Simulation summary

## Ba2InSb2F (P42/mcm)
r2SCAN+rVV10 results
density: 5.55 g/cm³
energy above competing phases: 15 meV/atom
cohesive energy: 4.01 eV/atom

## Bi4Y2S9 (No. 12), neutral vacancy on the S sublattice (V_S)
HSE06+D3 results
change of the net moment by a vacancy: 0.00 μB

## Al4SrO6 (No. 163)
DFT (r2SCAN) results
bulk modulus: 145 GPa

## Ra2LiPO2N2 (No. 36)
r2SCAN+rVV10 results
density: 7.32 g/cm³
energy above competing phases: 0 meV/atom
cohesive energy: 4.85 eV/atom

## Ge5SbTe7 (No. 8), (001) surface plane
RPBE results
remark: relaxed again to a c axis 14% longer than its try's
adsorption energy of H by RPBE: 0.27 eV
adsorption energy of OH by RPBE: 0.41 eV
adsorption energy of H less that of OH by RPBE: -0.14 eV

## AlSi4C4N (No. 156)
DFT (r2SCAN) results
bulk modulus: 223 GPa

## Ru2O5 (No. 136)
a learned potential, on slabs that it relaxed and DFT didn't results
mean surface energy of the equilibrium shape, from slabs that a learned potential relaxed and DFT didn't: 0.74 J/m²
share of the equilibrium shape on its main form of face, from slabs that a learned potential relaxed and DFT didn't: 69 %
flatness of the equilibrium shape, from slabs that a learned potential relaxed and DFT didn't: 1
elongation of the equilibrium shape, from slabs that a learned potential relaxed and DFT didn't: 2.11
sphericity of the equilibrium shape, from slabs that a learned potential relaxed and DFT didn't: 0.83

## CdCu2SiS4 (No. 62), (100) surface plane
r2SCAN+rVV10 results
ionization potential: 5.31 eV

## Cu2InSn (P4/mmm)
DFT (r2SCAN) results
density: 8.45 g/cm³
cohesive energy: 3.13 eV/atom
states at Fermi level: 0.391 per eV per atom

## Pb2CaO2Br2 (No. 12)
DFT (r2SCAN) results
bulk modulus: 23 GPa

## CuTiGe (No. 139), (112) surface plane, slab: large
BEEF-vdW, on RPBE's structures results
adsorption energy of H by BEEF-vdW: -0.22 eV

## wurtzite carborundum, (21-30) surface plane
DFT (r2SCAN) results
surface energy: 2.83 J/m²
expt.: SiC (phase not stated): mean surface energy 2.8 J/m² (ceramic)